* Rb6MnP4 [P63mc]: r²SCAN+rVV10 formation energy from the elements -0.4 eV atom⁻¹
* Y3Ag2Si3 [Cmcm, no. 63]: r²SCAN formation energy from the elements -0.7 eV atom⁻¹
* Er3Pt2Ga9 [Immm, no. 71]: r²SCAN formation energy from the elements -0.7 eV atom⁻¹
* C6H15NO4 [P-3, no. 147]: r²SCAN+rVV10 formation energy from the elements -0.4 eV atom⁻¹
* KTlSnF6 [P-31c, no. 163]: r²SCAN formation energy from the elements -2.7 eV atom⁻¹
* RbKOsF6 [P312]: r²SCAN formation energy from the elements -2.5 eV atom⁻¹
* NaSrCrO4 [P21/m, no. 11]: r²SCAN+U formation energy from the elements -2.4 eV atom⁻¹
* Sc4CPSe2 [P2/m, no. 10]: r²SCAN formation energy from the elements -1.6 eV atom⁻¹
* BaCu2Ge3O9·H2O [Cmcm, no. 63]: r²SCAN formation energy from the elements -1.7 eV atom⁻¹
* Rb2OsO2F4 [C2/m, no. 12]: r²SCAN formation energy from the elements -2.2 eV atom⁻¹
* AlP3N3HBr4Cl6 [P-1, no. 2]: r²SCAN+rVV10 formation energy from the elements -0.9 eV atom⁻¹
* Nb2VAlB8 [P6/mmm, no. 191]: r²SCAN formation energy from the elements -0.6 eV atom⁻¹